Computed values

At the r2SCAN+U level, Cu11O26As6 [P-1] shows a shear modulus G of 46 GPa and an E-modulus of 118 GPa.
At the r2SCAN+U level, the strontium copper oxide SrCu2O3 [Cmmm] shows a formation energy of -1.59 eV/atom.
According to PBEsol+Gutzwiller, the copper niobium telluride CuNbTe2 [P21/m] (bands: pbesol) has a DFT+Gutzwiller mass renormalization of 1.04, a Sommerfeld coefficient γ per formula unit in the Gutzwiller approximation of 3.6 mJ/(mol K²) and a √⟨m_z²⟩ on the most magnetic site (DFT+Gutzwiller) of 1.683 μ_B.
At the r2SCAN meta-GGA level, the scandium zirconium nitride ScZr2N3 [Immm] shows a mass density of 6.31 g/cm3, an energy relative to competing phases of 2 meV/atom, a cohesive energy of the solid of 7.01 eV/atom and an electronic DOS g(E_F) of 0.26 per eV per atom.
At the r2SCAN+DMFT at 600 K, paramagnetic level, KGe2V3O9 [P63/mmc] shows a largest equal-time local moment ⟨m_z²⟩^(1/2) from dynamical mean-field theory (DMFT) of 2.13 μ_B, a largest long-lived local moment along one axis in paramagnetic DMFT of 1.93 μ_B and an E_g (DMFT, paramagnetic) of 1.27 eV.
At the r2SCAN meta-GGA level, C15 Ir2Zr shows a shear modulus G of 135 GPa and an E-modulus of 346 GPa.
According to r2SCAN meta-GGA, the (411) facet of IrAu8 intermetallic [I4/mmm] has an electron work function of 5.24 eV.
At the r2SCAN+DMFT at 600 K level, triclinic nickel(II) metavanadate shows a relative DMFT spectral weight of the magnetic ions at the poorer gap edge (taken as 0 for no gap or a gap set by a wide band) of 3 %.
At the r2SCAN+rVV10 level, PbBi4Te7 [P-3m1] shows a bulk elastic modulus of 31 GPa.
According to r2SCAN meta-GGA, the yttrium indium nitride Y3InN2 [P63/mmc] has a mass density of 5.98 g/cm3, an energy relative to competing phases of 49 meV/atom, a cohesive energy of the solid of 5.53 eV/atom and an electronic DOS g(E_F) of 0.32 per eV per atom.
At the HSE06 hybrid DFT level, the calcium bismuth manganese oxide Ca2BiMnO6 [P-1] shows a magnetic moment of 0.00 μB per atom.
According to r2SCAN meta-GGA, VRh8 [I4/mmm] has a mass density of 11.85 g/cm3, an energy relative to competing phases of 3 meV/atom, a cohesive energy of the solid of 5.55 eV/atom and an electronic DOS g(E_F) of 0.94 per eV per atom.
At the r2SCAN meta-GGA level, Tl2HgSiSe4 [I-42m] shows a mass density of 7.14 g/cm3, an energy relative to competing phases of 9 meV/atom and a cohesive energy of the solid of 2.91 eV/atom. Measurements on it find a density of 7.39 g/cm³ (tetragonal, X-ray density).
At the r2SCAN meta-GGA level, Pd3In7 intermetallic [Im-3m] shows an atomic volume of 21.4 Å3/atom.
At the HSE06 hybrid DFT level, AgGaTeSe [I212121] shows a calculated band gap of 1.33 eV.
At the r2SCAN+rVV10 level, Al2CS [I-42d] shows an atomic volume of 15.2 Å3/atom.